Calculated properties

According to harmonic transition-state theory on optB88-vdW//rev-vdW-DF2, Cl elimination from Mo((CH₃)₃CN)2Cl₂* to Mo((CH₃)₃CN)2Cl* + Cl* on the B-covered (24.0 per nm²) (110) face of molybdenum (surface cell area 1.75 nm²) (remark: the same calculation in rev-vdW-DF2 missed its lab check on clean surfaces' barriers; an adsorbed state may be short-lived; the barrier may be far too high, as the path may not begin at the reactant's lowest pose; the search may have missed a lower arrangement of the layer; no saddle was found on the path; may be too fast, as any rise to the separated fragments isn't counted) has a log10 of the rate constant of the forward reaction in s⁻¹ at 200 °C of 5.3, a log10 of the rate constant of the forward reaction in s⁻¹ at 300 °C of 7.1 and a log10 of the rate constant of the forward reaction in s⁻¹ at 400 °C of 8.4.

According to RPBE + harmonic transition-state theory on rescaled rev-vdW-DF2 geometries and vibrations, B diffusion into the W(100) surface (1.2 × 10¹⁴ B atoms/cm², migration from the most favorable site no deeper than 2.15 Å to the most favorable one 2.15–4.3 Å deep) (remark: not checked against measurements; a host atom moved far off its site; a lower route may have been missed) has a log₁₀ rate constant (s⁻¹) at 200 °C of -21.8, a log₁₀ rate constant (s⁻¹) at 300 °C of -15.7 and a log₁₀ rate constant (s⁻¹) at 400 °C of -11.5.

According to HSE06 on r2SCAN+rVV10 geometries, rutile TiO2 with 1 Sc for Ti and 1 Sb for Ti in 16 formula units (lowest arrangement found, stress-free, space group Fmm2) (remark: not checked against measurements; its symmetry isn't settled) has a theoretical band-gap energy of 3.44 eV.

At the r2SCAN meta-GGA level, a Zn atom (bonded to 4 O; to 5 O without the defect; 3.66 Å from the defect) at an O vacancy holding one H (charge -1; as H on metal; the missing O was bonded to 1 In and 2 Ga; nearest metals Ga at 1.9 Å, Ga at 1.9 Å, Zn at 3.0 Å, Ga at 3.1 Å and Ga at 3.2 Å) in a-InGaZnO (In:Ga:Zn = 1:2:1) (remark: such values missed their lab check; a learned potential made the glass; it may ionize in a larger cell; metals trap two of the electrons, and in HSE06 such forms are almost never as stable as charge +1; includes a lasting rearrangement of the glass) shows a ⁶⁷Zn quadrupole coupling constant (C_Q) of -19.3 MHz and a quadrupolar asymmetry of 0.51.

According to r2SCAN meta-GGA, an O atom (bonded to 1 Ga and 2 Zn; 2.87 Å from the defect) at an O vacancy holding one H (charge -1; as H on metal; the missing O was bonded to 1 Ga and 3 Zn; nearest metals Zn at 1.6 Å, Zn at 2.2 Å, Zn at 2.2 Å, Ga at 2.3 Å and Zn at 3.3 Å) in amorphous ternary oxide containing gallium and zinc in a mole ratio of 1 to 5 (remark: not checked against measurements; a learned potential made the glass; it may ionize in a larger cell; metals trap two of the electrons, and in HSE06 such forms are almost never as stable as charge +1; without the cell's charged background, about 0.2 eV higher per unit of positive charge; with the core hole its sign may differ) has an O 1s XPS binding energy shift (initial-state approximation) referenced to the mean of all O sites in the defect-free film of -0.67 eV and an O 1s BE shift (initial state only, same atom, defective minus pristine) of -0.46 eV.

At the r2SCAN+rVV10 level, polar orthorhombic (Pca21) ZrO2 with Ga on 6.25% of the cation sites and compensating vacancies on 1.56% of the O sites ((001) film at -3% biaxial strain, one quasi-random Zr30Ga2O63 cell, uniform polarization reversal with oxygen crossing the cation planes, through Pbcm) shows a mean anion–cation relative displacement of 0.737 Å and a path-averaged effective charge of an anion of -1.93 e.

According to HSE06 hybrid DFT, a defect pair of H in an interstitial position and O-site F in HfO₂ (hafnium oxide) (Pca2₁) (charge -1, spin 1/2, on the O site with 3 Hf at a mean 2.10 Å, about C1 symmetry, nucleus: O with 3 Hf at 2.04 to 2.14 Å and 1 H at 2.31 Å, 2.14 Å from the atom with the most spin) (remark: this charge is never the stable one; the electron may be partly the host's own) has a l = 1 component of the spin population in the atom's PAW sphere of 0.020 electrons.

At the optB88-vdW//rev-vdW-DF2 level, CH₃CH(CH₃)OH* decomposition to CH₃C(CH₃)OH* + H* over Rh(111) in the presence of coadsorbed ethylcyclopentadienyl (EtCp) at 1.9 nm⁻² (surface cell area 1.57 nm²) (remark: the same calculation in rev-vdW-DF2 missed its lab check on clean surfaces' barriers; it binds differently on the clean surface; the clean surface's cell may differ in width) shows a change in apparent activation energy relative to the clean surface, both measured from the gas phase of 0.08 eV.

At the HISS level, an O vacancy with added H and F near the interface of amorphous HfO2 on amorphous SiO2 (0.3 Å into the amorphous HfO2 from interface 1) (remark: one site in one model; a metastable level in HSE06; the same calculation in HSE06 missed its lab check) shows a +1/0 CTL referenced to the VBM of amorphous HfO₂ of 1.58 eV and a -1/-2 CTL referenced to the VBM of amorphous HfO₂ of 4.80 eV.

At the ωB97M-V//ωB97X-D3(BJ) level, the gas-phase dissociative ionization e⁻ + P(NEt2)2(OH) → P(NEt2)(OH) + NEt2⁺ (rearranged) + 2 e⁻ (remark: not checked against measurements) shows a thermochemical threshold at 0 K of 8.15 eV.

According to r2SCAN with HSE06 band edges, P on Y's site in YAG (Y3Al5O12) (Ia-3d) has a lower limit of the stable charge states of -2 e.

At the r2SCAN meta-GGA level, a defect pair of H in an interstitial position and substitutional Be in C (Fd3̄m) (charge 0, Cs symmetry, local vibrational mode: the 2nd highest of 3) (remark: may depend on the cell's size and k-points) shows a kinetic energy distribution (KED) fraction for the H atom in the defect of 0.85, a kinetic energy distribution (KED) fraction for one carbon atom 1.10 Å from the defect's hydrogen of 0.08, a kinetic energy distribution (KED) fraction for the Be atom in the defect of 0.06 and an angle between ⟨111⟩ and the displacement of the defect H atom of 16 deg.